Simulation summary

With r²SCAN, we obtain for the Frank partial of vacancy type in GaP (space group F-43m) (Burgers vector 1/3⟨111⟩, line along ⟨110⟩, fault plane (111), core structure: 5/7 ring, with every atom fourfold, dipole array with cores 16 Å apart) (remark: not checked against measurements; the cell has little or no gap, so it may not be converged) a min. bond angle (P core) of 85 degrees and an upper limit of the bond-angle range at the P core of 136 degrees.
Calculations on the 30° Shockley partial dislocation in cubic CdTe (space group F-43m) (Burgers vector 1/6⟨112⟩, line along ⟨110⟩, glide plane (111), core structure: glide set, unreconstructed, dipole array with cores 22 Å apart) with r²SCAN (remark: not checked against measurements) yield a min. bond angle (Cd core) of 93 degrees, an upper limit of the bond-angle range at the Cd core of 125 degrees, a lowest Voronoi volume change per atom with respect to the bulk, Cd core of -2.0 % and a maximum change in atomic Voronoi volume relative to bulk at the Cd core of 15.5 %.
Calculations on the perfect 0° (screw) dislocation in cubic SiC (space group F-43m) (Burgers vector 1/2⟨110⟩, line along ⟨110⟩, core structure: glide set, reconstructed with a double period, dipole array with cores 15 Å apart) with r²SCAN (remark: not checked against measurements) yield a minimum bond angle in the dislocation core of 89 degrees, a largest bond angle in the core of 128 degrees, a minimum relative change in atomic Voronoi volume at the dislocation core, relative to bulk of -5.7 % and a max. ΔV/V_bulk of the atomic Voronoi cells at the core of 18.1 %.
With r²SCAN, we obtain for the extrinsic Frank partial in cubic C (space group Fd-3m) (Burgers vector 1/3⟨111⟩, line along ⟨110⟩, fault plane (111), core structure: 5/7 ring, with every atom fourfold, dipole array with cores 13 Å apart) (remark: not checked against measurements) a minimum bond angle in the dislocation core of 94 degrees, a largest bond angle in the core of 130 degrees, a minimum relative change in atomic Voronoi volume at the dislocation core, relative to bulk of -14.4 % and a max. ΔV/V_bulk of the atomic Voronoi cells at the core of 18.4 %.
With r²SCAN, we obtain for the 30° Shockley partial in BP (space group F-43m) (Burgers vector 1/6⟨112⟩, line along ⟨110⟩, glide plane (111), core structure: glide set, with its core atoms paired along the line, dipole array with cores 15 Å apart) (remark: not checked against measurements) a min. bond angle (B core) of 88 degrees, an upper limit of the bond-angle range at the B core of 128 degrees, a lowest Voronoi volume change per atom with respect to the bulk, B core of -6.2 % and a maximum change in atomic Voronoi volume relative to bulk at the B core of 11.2 %.
With r²SCAN, we obtain for the 90° 1/3⟨1-100⟩ partial dislocation on the basal plane in hexagonal ZnO (space group P63mc) (b = 1/3⟨1-100⟩, line direction ⟨11-20⟩, slip plane (0001), lowest-energy core structure found, dislocation dipole array with core separation 15 Å) (remark: not checked against measurements; the cell has little or no gap, so it may not be converged) a min. bond angle (O core) of 94 degrees and an upper limit of the bond-angle range at the O core of 131 degrees.
Calculations on the non-dissociated 60° dislocation in cubic ZnSe (space group F-43m) (Burgers vector b = 1/2⟨110⟩, ξ = ⟨110⟩, glide on (111), lowest-energy core configuration among those tried, dipole supercell, d_core–core = 19 Å) with r²SCAN (remark: not checked against measurements; the cell has little or no gap, so it may not be converged) yield a min. bond angle (Zn core) of 57 degrees and an upper limit of the bond-angle range at the Zn core of 150 degrees.